Calculated properties

r2SCAN+U run on La2NiO4 [P42/ncm] (remark: without LO-TO splitting) finished: maximum zone-center phonon frequency (no LO-TO splitting) = 687 1/cm
r2SCAN+D4 run on Se2O5 [P2_1/c] (remark: without LO-TO splitting) finished: maximum zone-center phonon frequency (no LO-TO splitting) = 1007 1/cm
r2SCANh run on MoHgBa2O6 [I4/m] (remark: without LO-TO splitting) finished: maximum zone-center phonon frequency (no LO-TO splitting) = 798 1/cm
r2SCAN+rVV10 run on InGeSiP [Pmc2_1] (remark: without LO-TO splitting) finished: maximum zone-center phonon frequency (no LO-TO splitting) = 473 1/cm
r2SCANh run on KHI2 [Immm] (remark: without LO-TO splitting) finished: maximum zone-center phonon frequency (no LO-TO splitting) = 596 1/cm
B3LYP run on Li2ZnAl2(CN2)5 [C222] (remark: without LO-TO splitting) finished: maximum zone-center phonon frequency (no LO-TO splitting) = 2313 1/cm
DFT (PBEsol) run on Ti3La4O12 [R-3] (remark: without LO-TO splitting) finished: maximum zone-center phonon frequency (no LO-TO splitting) = 747 1/cm
r2SCAN meta-GGA run on Nb3Al6Ga5ZnO24 [Cm] (remark: without LO-TO splitting) finished: maximum zone-center phonon frequency (no LO-TO splitting) = 839 1/cm